PBEsol ΔSCF on r2SCAN+rVV10 geometries run on clean Cu(111) surface, Al atom (bonded to 3 Cl, and to 3 Cu of the surface) of intact adsorbed AlCl3, coverage 1.14 per nm² (remark: not checked against measurements) finished: core-level Al 2p3/2 binding-energy shift (relative to Al bonded to 3 Cl in gaseous AlCl3, after adding the adsorbate-free surface's work function) = -3.71 eV
optB88-vdW//r2SCAN+rVV10 run on bare Ru(0001), reaction SiH2(NEt2)2 → C8H21N2Si* + H* (by C-H scission; SiH2(NEt2)2 = bis(diethylamino)silane) at a full inhibitor layer of (dimethylamino)trimethylsilane (bound by SiMe3(NMe2) → SiC5H14N* + ½ H2; 1.9 per nm²), 1.57 nm² cell (remark: not checked against measurements; an unconfirmed saddle; the inhibitors move aside, over an unknown barrier) finished: transition-state energy (relative to the separated reactants) = 0.17 eV, activation barrier (from the adsorbed state) = 0.87 eV, shift of the transition-state energy by the inhibitor (inhibited less uninhibited surface, each at its best site) = 2.97 eV
HSE06 run on CaF2 (No. 225), P interstitial (P(i)), in the lowest form on its migration path (remark: a rival form or path lies close; not checked against measurements) finished: relaxation volume (charge -1, Fermi level at the valence band top) = 38.3 Å³, relaxation volume (charge -1, Fermi level at the conduction band bottom) = 26.1 Å³
transition-state theory on r2SCAN+rVV10 run on amorphous Al2O3 with 7.2 OH/nm², reaction O-H* + HfCl4 → O-HfCl3* + HCl at a full inhibitor layer of aniline (bound by aniline + OH* → C6H6N* + H2O; 4.5 per nm²), 1.11 nm² cell, gas at 10 Pa (remark: not checked against measurements; from a constrained structure, not a true saddle; one patch of a glass that a learned potential made; other bonds change too; the slab has a lower form; with estimated vibrations) finished: log10 of the prefactor of the reaction from the adsorbed state in s⁻¹ (250 °C) = 12.5, log10 of the rate constant of the reaction from the adsorbed state in s⁻¹ (250 °C) = -35.6
one-shot HSE06 on r2SCAN+rVV10 orbitals and geometries run on polar o-phase (Pca21) Hf0.5Zr0.5O2 (001) film with 6 layers of metal ions and vacuum on both sides, polar axis c, Hf and Zr in alternate planes, 1×2 cell, with 2 × (OH⁻ added on the positive face and H⁺ added on the negative face), doped with 2 Y for Hf and 1 O vacancy per 53 Å² cell, dopants in the outermost cation layer at the polarization's positive face (remark: the same calculation in r2SCAN+rVV10 missed its lab check; includes a lasting rearrangement of the host; the doped film is only metastable with the dopants in the middle; includes a lasting rearrangement of the host with the dopants in the middle) finished: segregation energy from the film's middle (negative if favorable) = -0.233 eV per Y
ωB97M-V//ωB97X-D3(BJ) run on the gas-phase ion-pair formation e⁻ + GaH3(NCMe) → GaH3⁻ + MeCN⁺ + e⁻, NCMe: acetonitrile (remark: not checked against measurements) finished: thermochemical threshold energy at 0 K = 12.18 eV
PBEsol run on 5-atom Ir cluster on the bare RuAl(110) surface, lowest heaped or upright form finished: shortest Ir-Ir distance within the cluster = 2.50 Å, shortest distance to a surface Al atom = 2.43 Å, net Bader charge on the cluster = -1.90 e, net Hirshfeld spin moment on the cluster = 0.0 μB, adhesion energy against the free cluster frozen in this shape (positive if bound) = 15.45 eV
r2SCAN ΔSCF on r2SCAN+rVV10 geometries run on amorphous HfO2 with 6.7 OH groups/nm², F atom (bonded to B, and to Hf of the surface) of intact adsorbed BF3, coverage 0.84 per nm² (remark: not checked against measurements; one small patch, and a learned potential made the glass; a bond of the surface opens) finished: core-level F 1s binding-energy shift (relative to F bonded to B in gaseous BF3) = -4.10 eV, initial-state part of the F 1s shift (relative to F bonded to B in gaseous BF3) = -1.79 eV, final-state (screening) part of the F 1s shift (relative to F bonded to B in gaseous BF3) = -2.31 eV
r2SCAN with semicore states run on a-InGaZnO4 cooled at a rate of 3 × 10¹² K/s, In atom (bonded to 4 O at 2.01 to 2.14 Å), defect-free, quenched sample 3 (remark: such values missed their lab check, which had only other elements; a learned potential made the glass) finished: quadrupole coupling C_Q of ¹¹⁵In = 321 MHz
r2SCAN on PBEsol geometries run on WC (No. 187), silicon atoms randomly occupying tungsten lattice sites, 5.9 per 100 lattice sites, or 12% of the W sites (remark: some light atoms bonded to each other) finished: rough share of the projected density of states at the Fermi level (on W) = 82 %, rough share of the projected density of states at the Fermi level (on C) = 18 %, rough share of the projected density of states at the Fermi level (on Si) = 1 %
r2SCAN+rVV10 run on SrTiO3 perovskite, (111) film clamped to the lattice of SrRuO3, space group Cc, pseudocubic axes a ≤ b ≤ c (remark: not checked against measurements; functionals disagree on whether it's polar; the cell is polar, so this may be a frozen ferroelectric's response; omits the quantum motion that keeps real SrTiO3 non-polar) finished: ionic polarization from formal charges = 10.1 μC/cm²
r2SCAN run on AlCo (No. 221), in tension along [111], other stresses relaxed (remark: this method missed its lab check; run without spin, though a magnetic state lies lower at the highest stress) finished: ideal tensile strength (first peak of the true stress) = 33.5 GPa, ratio of the ideal strength to the Young's modulus = 0.086
LAK on r2SCAN geometries run on glassy Ga2O3, Ga atom (bonded to 4 O; 3.40 Å from the defect) at an O vacancy holding one H (charge +1; as H on metal; the missing O was bonded to 3 Ga; nearest metals Ga at 1.9 Å, Ga at 2.2 Å, Ga at 2.3 Å, Ga at 3.3 Å and Ga at 3.7 Å) (remark: such values missed their lab check; a learned potential made the glass) finished: quadrupole coupling C_Q of ⁷¹Ga = 11.6 MHz
transition-state theory on optB88-vdW//r2SCAN+rVV10 run on AlN(0001), with NH2 on three in four of the top Al atoms and NH3 on the rest, MoO2Br2 adsorbed, 1.00 nm² cell (remark: not checked against measurements; includes a surface proton's move; the polar slab has an unscreened field) finished: log10 of the rate constant of molecular desorption in s⁻¹ (150 °C) = 12.1
r2SCAN+rVV10 run on initially bare TiN(111), ending in Ti, after replacing 6.5 N per nm² by 3 Cl each, 0.93 nm² cell (remark: a rebuilt layer, which a real surface needn't reach; from a provisional projection; r2SCAN+rVV10's magnetism here may be an artefact; the slab may be too thin) finished: mean ICOHP of the intact back bonds to N before the modification (lifted surface Ti bonded to 4 Cl of the added atoms) = -3.16 eV, mean ICOHP of the intact back bonds to N after the modification (lifted surface Ti bonded to 4 Cl of the added atoms) = -3.99 eV
transition-state theory with Eckart tunneling on ωB97M-V//ωB97X-D3(BJ) run on the gas-phase abstraction Ir(EtCp)(cod) + CH3 → Ir(cyclo[C(CHCH3)CHCHCHCH])(cod) + CH4, cod: 1,5-cyclooctadiene (remark: not checked against measurements) finished: log10 of the rate constant in cm³ molecule⁻¹ s⁻¹ (100 °C, high-pressure limit) = -18.2, log10 of the rate constant in cm³ molecule⁻¹ s⁻¹ (200 °C, high-pressure limit) = -17.3, log10 of the rate constant in cm³ molecule⁻¹ s⁻¹ (300 °C, high-pressure limit) = -16.7, log10 of the rate constant in cm³ molecule⁻¹ s⁻¹ (400 °C, high-pressure limit) = -16.1
r2SCAN-D4/SMD//B3LYP-D4 with no outer waters and a literature proton hydration energy run on the aqueous equilibrium [FeCl(H2O)5]²⁺ ⇌ [FeCl(OH)(H2O)4]⁺ + H⁺ (remark: the same calculation in ωB97M-V/SMD missed its lab check; the method's mean absolute error on like measurements is 4.0 log units) finished: pKa at 25 °C = -3.8
LDA run on SrHfO3 perovskite, (111) film at +2% biaxial strain, space group P21/c, pseudocubic axes a ≤ b ≤ c, single domain at 0 K and fixed strain (remark: not checked against measurements) finished: mean static permittivity = 31.1, static permittivity normal to the film = 27.7, static permittivity along a = 29.8, static permittivity along b = 29.8, static permittivity along c = 33.8
ωB97M(2)//PBE0-D3(BJ) run on gas-phase reaction SbMe2Cl → SbMe2 + Cl finished: bond dissociation enthalpy at 298 K = 347.8 kJ/mol
LAK on r2SCAN geometries run on GaN:Ge (P6_3mc, N_Ge = 9.2×10²⁰ cm⁻³, substitutional on 2.08% of the N sublattice), periodic array of neutral dopants, at the undoped r2SCAN lattice, no spin-orbit coupling (remark: not checked against measurements) finished: magnetic moment per dopant = 1 μB, magnetic moment on Ge = 0.28 μB, magnetic moment on Ge's neighbors = 0.15 μB
ωB97M-V//ωB97X-D3(BJ) run on gaseous Ru(allyl)I, name: (allyl)iodoruthenium finished: ground-state spin multiplicity = 3
PBEsol run on Ni substituting for Al at the metastable form of the coincidence interface of NiAl(110) with N-terminated wurtzite AlN(000-1), one antisite atom per 0.93 nm², matched at 8:11 surface cells, rotated by 12.4°, AlN strained by 3.7% and -2.7% (remark: the same calculation in r2SCAN missed its lab check; an idealized interface, with no sites tried inside the AlN; the clean interface may be only metastable; the conductor would break within itself first; the fracture surfaces are metastable) finished: Rice-Wang change in the work of separation per antisite atom (negative if embrittling) (antisite atom on the NiAl fracture surface) = 0.19 eV
PBEsol run on individual Mo adatom at the Au(111) B-step with triangular microfacets (remark: the same calculation in r2SCAN+rVV10 missed its lab check on metal adatoms; the adatom is metastable, as it's lower once it enters or rearranges the surface) finished: adsorption energy at the step's foot, from the free atom (negative if bound) = -3.997 eV
r2SCAN + one-dimensional multiphonon theory with HSE06 coupling run on 4H-SiC (No. 186), F incorporated on the C sublattice (F(C)), on the quasi-cubic site of C, net spin 1 μB at charge +2 and 0 μB at charge +1 (remark: one charge is never the lowest (negative U); such values missed their lab check badly, and real capture can be far faster) finished: direct multiphonon capture cross-section at 300 K (hole capture at charge +1) = 3.4e-18 cm²
HSE06 on r2SCAN+rVV10 geometries run on Ce-substituted Pbca HfO2 (antipolar orthorhombic), Ce/(all cations) = 3.12%, stress-free, one quasi-random Hf31CeO64 cell (remark: not checked against measurements) finished: highest filled level relative to the polar Pca21 phase's (aligned at the anions) = -0.12 eV, lowest empty level relative to the polar Pca21 phase's (aligned at the anions) = -0.01 eV
scalar-relativistic Hartree-Fock run on an isolated pair of neutral Ni and Se atoms, lowest electronic state found, relative to the separate atoms (remark: not checked against measurements) finished: interaction energy (0.25 Å apart) = 9767.5 eV, interaction energy (0.3 Å apart) = 6434.2 eV, interaction energy (0.35 Å apart) = 4287.9 eV, interaction energy (0.4 Å apart) = 2912.7 eV, interaction energy (0.45 Å apart) = 2058.2 eV, interaction energy (0.5 Å apart) = 1507.4 eV
a collision-limit estimate on ωB97M-V//PBE0-D3(BJ) with Lindemann falloff run on gas-phase reaction BH2N(C(CH3)(NCH3))(CH3) → BH2N(C(CH3)(N))(CH3) + CH3 (remark: not checked against measurements) finished: log10 of an upper bound on the rate constant in s⁻¹ (300 °C, in 100 Pa of N2) = -10.9
LAK + Landauer transport run on Σ11 (113) symmetric tilt grain boundary about the [1-10] axis in fluorite CoSi2, with Al substituting for Si, 1.07 solute atoms per nm² (remark: the same calculation in r2SCAN missed its lab check on pure metals' clean boundaries; may not be converged) finished: specific resistance added to the clean boundary's = -0.28 fΩ m², specific resistance = 1.79 fΩ m², mean electron reflection probability = 58.7 %, Landauer conductance per area = 0.3286 ×10¹⁵ S/m²
r2SCAN-D4//ωB97X-D3(BJ) run on gas-phase dissociative ionization e⁻ + Ru(CO)2(CNMe) → Ru(CO)2⁺ + CNMe + 2 e⁻, CNMe: methyl isocyanide (remark: not checked against measurements) finished: thermochemical threshold energy at 0 K = 9.61 eV
harmonic transition-state theory on r2SCAN+rVV10//rev-vdW-DF2 run on CFO(a) → CF(a) + O(a) on the Mo(110) facet (remark: the same calculation in rev-vdW-DF2 missed its lab check on barriers) finished: log10 of the forward rate constant in s⁻¹ (200 °C) = 9.0, log10 of the forward rate constant in s⁻¹ (300 °C) = 9.7, log10 of the forward rate constant in s⁻¹ (400 °C) = 10.2, log10 of the backward rate constant in s⁻¹ (300 °C, per site at unit coverages) = -4.5
RPBE//rev-vdW-DF2 run on reaction MoHCp2* → MoH(Cp)* + (Cp)* on Mo/N-terminated β-Mo2N(001) (remark: no saddle, as the path falls straight to the products; the top lies below the separated reactants or products) finished: energy of the proposed path's top above the adsorbed reactant = -0.07 eV
HSE06 on r2SCAN geometries run on amorphous In-Ga-Zn oxide (In:Ga:Zn = 2:1:1), Ga atom (bonded to 4 O; 2.51 Å from the defect) at interstitial H (charge +1; as a hydroxyl; nearest metals Ga at 2.5 Å, In at 2.6 Å, In at 2.6 Å, Zn at 2.8 Å and In at 2.9 Å) (remark: such values missed their lab check; a learned potential made the glass; the sign means little, as η is near 1) finished: quadrupole coupling C_Q of ⁷¹Ga = -18.8 MHz